DFT results

Calculations on Mo replacing Al in AlN (aluminium nitride) (orientation-averaged, defect charge +1, spin moment 2 μ$_B$, neglecting scattering by free electrons and holes) with PBEsol (partly with r²SCAN force constants) + T-matrix and Boltzmann transport (remark: the same calculation in r2SCAN missed its lab check on dopants that give free carriers; the defect's scattering is probably a little low; leaves out scattering by the defect's spin or reorientation) yield a concentration of defects at which the phonon thermal conductivity at 300 K falls by 10% of 2.8e+18 per cm³ and a concentration of defects at which the phonon thermal conductivity at 300 K falls by 50% of 5.2e+19 per cm³.
Calculations on an ordered monolayer of the carboxylic acid C5H10O2 (R-COOH → RCOO* + H*, R = butyl, H* on a surface anion) on bare (111)-oriented Cu$_2$O surface (surface density 4.84 molecules per nm², 3 in each cell) with rev-vdW-DF2 (remark: not checked against measurements; a non-stoichiometric surface may be more stable; not every molecule is bonded to the surface; protons moved, so the layer isn't quite the equation's product; includes a rearrangement of the surface) yield a reaction energy per molecule relative to the uncoated surface and gas-phase molecules (negative = favorable) of -1.55 eV and a grafting energy per unit area from the vapour onto the ungrafted surface (negative = favourable) of -7.5 eV/nm².
With ωB97M-V with measured sublimation enthalpies and rev-vdW-DF2's formation energy of the solid, we obtain for the reaction 2 Ni(tmeda)Cl2(g) + SiHCl3(g) + 3 H2(g) → Ni2Si(s) + 2 tmeda(g) + 7 HCl(g) (tmeda: tetramethylethylenediamine) (remark: this method missed its lab check) a ΔH$_{rxn}$(298 K) of 2.97 eV.
Calculations on the gas-phase protolysis Ir(C2H4)2Cp + HI → Ir(C2H4)2I + CpH with ωB97M-V//ωB97X-D3(BJ) yield an Eckart transmission coefficient for the highest-energy transition state at 100 °C of 1, an Eckart transmission coefficient for the highest-energy transition state at 200 °C of 1, an Eckart transmission coefficient for the highest-energy transition state at 300 °C of 1 and an Eckart transmission coefficient for the highest-energy transition state at 400 °C of 1.
Calculations on the gas-phase protolysis Rh(cod)Cp + HCl → Rh(cod)Cl + CpH (cod: 1,5-cyclooctadiene) with r²SCAN-D4//ωB97X-D3(BJ) (remark: the same calculation in ωB97M-V missed its lab check on activation energies; the saddle lies below the separated products) yield an enthalpy of the singlet transition state relative to the separated reactants at 298 K of 60.5 kJ/mol.
Calculations on D513 Ni2Al3(11-20) roughened by a half-monolayer strip of its own atoms between two straight steps (terrace width of about 13.9 Å, 135 Å² surface unit cell) with r²SCAN + Boltzmann transport (remark: this method missed its lab check on pure metals) yield a surface diffuseness 1 − p (0 = fully specular) of 0.362, a one surface's contribution to (ρ − ρ$_0$)d in a thick film, averaged over all current directions of 11.01 μΩ cm nm, a product of film thickness and extra resistivity from each surface of a thick film, in the [0001] direction along the step edges of 7.28 μΩ cm nm and a per-surface coefficient of the 1/thickness term in thick-film resistivity along [1-100], across the steps of 14.62 μΩ cm nm.
Calculations on the etch step CH3Cl(g) → CH3 (on 1 O) + Cl (on 1 Ti) (CH3Cl breaking its C-Cl bond) on TiO$_2$ (rutile, P4₂/mnm, clean (110) surface) (cell area 1.15 nm²) with RPBE//r²SCAN+rVV10 (remark: not checked against measurements; sensitive to the slab's thickness) yield an energy of adsorption before the reaction step (negative if bound) of 0.05 eV and a reaction energy relative to the separated reactants of -0.37 eV.
Calculations on one HF molecule in hydrogenated amorphous carbon (a-C:H) with 36% H (modelled as C96H54) (at one cell's bottleneck, in a ring of 24 C atoms, centred 1.69 Å from the nearest atom of the undisturbed glass, closest contact H to C 1.76 Å) with rev-vdW-DF2 on r²SCAN+rVV10 geometries (remark: not checked against measurements; the glass is a bond-switching model) yield a permeation energy barrier ΔE$_{perm}$ (top of the easiest pathway through the glass, with the free gas as zero) of 0.32 eV and a migration barrier from the lowest-energy site to the highest saddle point on the most favorable path through the glass of 0.86 eV.
With rev-vdW-DF2 with HSE06 band edges, we obtain for a Cl interstitial defect in hexagonal molybdenum(IV) telluride (Δμ$_i$ = 0 for all elements, relative to the elemental phases) (remark: a lower state may be missing; not converged with the cell's size; not checked against measurements) a formation energy with the Fermi level at midgap of 0.84 eV and a stable charge state q at midgap E$_F$ of -1 e.
With HSE06 on r²SCAN geometries, we obtain for an In atom (bonded to 6 O at 2.08 to 2.27 Å) in glassy In$_2$O$_3$ (melt-quench model no. 2, without defects) (remark: such values missed their lab check, which had only other elements; a learned potential made the glass) a nuclear quadrupole interaction constant C_Q(¹¹⁵In) of 215 MHz.
Calculations on C on N's site in beta-Si3N4 (P63/m) (on the N site with 3 Si neighbours at a mean 1.73 Å, net spin 1 μB at charge 0 and 0 μB at charge -1, in a metastable form at charge -1) with HSE06 (remark: such barriers missed their lab check, and real ones can be far lower) yield a classical electron capture barrier at charge 0 from the configuration coordinate diagram of 1.73 eV, a Marcus barrier height for electron trapping at the defect with charge 0 of 1.80 eV, a height of the crossing point above the initial-state minimum in the configuration coordinate diagram, hole capture at q = -1 of 0.96 eV and a hole capture barrier from Marcus theory (initial charge state -1) of 0.79 eV.
Calculations on interstitial H in amorphous In-Ga-Zn-O with an In:Ga:Zn atomic ratio of 2:1:2 (realization no. 7 of the 161-atom cell, electron chemical potential at the CBM, atomic reference ½H$_2$) with DD-PBE0 (remark: a learned potential made the glass; the activation energy is too high, to judge by measurements) yield a formation energy of the most stable site plus percolation barrier for migration, charge +1 of 0.41 eV.
Calculations on a H interstitial defect in monoclinic zirconium oxide (P2$_1$/c, No. 14) (M$_{tot}$ = 0 μ_B at q = +1, M$_{tot}$ = 1 μ_B at q = 0) with HSE06 (remark: one charge is never the lowest (negative U); the host also self-traps holes; such values missed their lab check) yield a spectral width of the emission at T = 0 K (h⁺ capture, initial q = 0) of 0.54 eV.
With LAK + defect scattering theory, we obtain for W replacing Ta in TaSi$_2$ (tantalum disilicide) (P6$_2$22, No. 180) (remark: not checked against measurements) an orientationally averaged specific residual resistivity (dilute limit) of 14.5 μΩ cm per at.%.
With RPBE-D3//r²SCAN+rVV10, we obtain for BuSH adsorbed on amorphous HfO2 with 6.7 OH per nm² (molecular adsorption, coverage 0.84 nm⁻²) (remark: not checked against measurements; one small patch, and a learned potential made the glass) an adsorbate binding energy E$_b$ (more negative = stronger binding) of -1.03 eV.
With HSE06, we obtain for a regular C-C bond with added 2 F near the interface of SiO2 on the polar faces of 4H-SiC (model 4) (1.1 Å from the SiO$_2$/4H-SiC(0001) Si-face interface (interface 1), on the 4H-SiC side) (remark: one site in one model; the passivant doesn't stay bonded at the defect; the defect moves or rebonds away from this site) a total spin magnetisation in charge state -1 of 1 μ_B and a peak single-atom spin from Hirshfeld population analysis, on C, in the -1 charge state of 0.57 μ_B.